Calculated properties

compound  theory  γ_int [J/m^2]
NbGe2–CdSe(10-10) interface  DFT-r2SCAN  1.15